DFT results

According to HSE06+D3(BJ), a rhenium-for-niobium substitution in 2H-niobium disulphide (with 25% rhenium) has a density of states within about 0.4 eV of the Fermi energy of 0.487 states/eV per atom.

At the DFT-LDA level, Ag2I4Mn in #111 shows a largest atomic spin magnetic moment of 4.619 μB.

According to r²SCAN+D3(BJ), a nanosheet of BiI2S2Sb in #31 (layer number N = 1) has a formation energy from the elements of -0.5 eV atom⁻¹.

According to DFT-LDA, AgAl2Mn in #123 has a density of states within about 0.2 eV of the Fermi energy of 0.506 states/eV per atom, an average v_F of 4.080 10⁵ m/s, a DOS spin polarization near E_F of -9.93 % and a largest atomic spin magnetic moment of 2.109 μB.

According to OFR2, an indium-for-niobium substitution in Au2Nb in #191 (1 out of 9) has a density of states within about 0.4 eV of the Fermi energy of 0.467 states/eV per atom.

According to hybrid DFT (HSE06), a cadmium-for-gold substitution (next to 3 Au) in Au3CuLa2 in #25 (1 out of 12) has a density of states within about 0.4 eV of the Fermi energy of 0.584 states/eV per atom.

According to DFT (r2SCAN), the (101) facet of Mg3Sr4 in #139 (8.1 Å thick layer) has an average nearest-neighbor distance ⟨d_NN⟩ of 3.397 Å, a slab thickness between the outermost nuclei of 6.800 Å and a separation of the closest pair of atoms of 3.075 Å.

At the MS2 level, D03 Ta3W in #225 (remark: doubtful) shows a reflectivity at 589 nm of 49.46 %, a 589 nm refractive index of 2.933, an absorption index k at 589 nm of 2.783 and an absorption index k at 193 nm of 3.643.

According to DFT (r2SCAN), a tin-for-antimony substitution (site 3 of 3) in ordered In0.5Ga0.5P0.25Sb0.75 in #25 (1 out of 12) has a lattice parameter along the a axis of 4.309 Å, a unit-cell edge length b of 4.372 Å, a unit cell dimension c of 12.52 Å, an average of the 4 shortest interatomic distances from the doping site of 2.685 Å and a ΔV/V (per-atom volumes) of -0.106 %.

At the WC level, a neutral Ag vacancy (site 4 of 5) in Ag5In3 in P3m1 (32-atom cell) shows a density of states within about 0.4 eV of the Fermi energy of 0.326 states/eV per atom.

According to DFT (PBEsol), the (010) facet of FePt3V2 in #65 (17.0 Å thick layer) (remark: not the ground state; doubtful) has an electron work function of 4.9 eV.

According to mBEEF, the (001) surface of CaAs2 in Pnma (20.7 Å film) (remark: doubtful: it includes the strain energy of another functional's geometry) has a surface energy γ of 0.7 J m-2.

According to DFT (PBEsol), Al4CuPdSc2 in #38 has a B_0 of 109 GPa.

According to optPBE-vdW, the (11-20) facet of Cu2P2Sn in #164 (3.8 Å thick layer) (remark: doubtful: it includes the strain energy of another functional's geometry) has a surface energy γ of 0.6 J m-2.

At the hybrid DFT (HSE06) level, the (100) surface of BaCaGe in Pnma (17.0 Å film) shows an electron affinity of 3.7 eV.

According to HSE03, the (110) facet of B2Co3Mn in #42 (3.6 Å thick layer) has an electron work function of 4.0 eV.

At the DFT (PBEsol) level, the (100) facet of AuV in #11 (8.2 Å thick layer) shows an electron work function of 4.6 eV.

At the hybrid DFT (HSE06) level, a mercury-for-aluminum substitution in Al2Pd in #225 (1 out of 32) (remark: doubtful) shows a substitution energy of 1.2 eV.

According to DFT (PBEsol), a selenium-for-chlorine substitution in Cl6InNa3 in #148 (1 out of 18) has a substitution energy of 2.9 eV.

According to DFT (PBEsol), the (11-20) facet of MoNTa in #160 (7.4 Å thick layer) has a surface energy γ of 3.0 J m-2.

At the DFT (r2SCAN) level, a (10-10)-cut slab of CuMg5 (~9 Å thick ({11-20} of the parent hexagonal lattice)) shows an electron work function of 3.5 eV.

At the DFT (r2SCAN) level, a neutral missing cadmium atom (site 1 of 2) in Cd2S7Zn5 in #160 (42-atom simulation cell) (remark: doubtful: the moment doesn't fit the electron count, so bands are partly filled on this k-mesh) shows a total spin moment per cell of 0.750 μB and a largest atomic spin magnetic moment of 0.111 μB.

At the OFR2 level, the neutral carbon interstitial in IrO4Ru in #65 (24-site supercell, all Δμ = 0 relative to the elemental phases) (remark: doubtful: it includes the strain energy of another functional's geometry) shows a formation energy E_f of 3.8 eV.

According to WC, the (0001) facet of rhodium metal (Rh) in #166 (19.6 Å thick layer) (remark: doubtful: it includes the strain energy of another functional's geometry) has a surface energy γ of 2.3 J m-2.